First-principles data

| Crystal | Space group | Functional | Density [g/cm³] | Mean distance to the nearest neighbour [Å] | Lattice constant a [Å] | Lattice constant c [Å] | Mean distance from Co to its 12 nearest neighbours [Å] |
|---|---|---|---|---|---|---|---|
| Co8Pt | I4/mmm, no. 139 | GGA-PBEsol | 11.21 | 2.414 | 7.480 | 3.529 | 2.489 |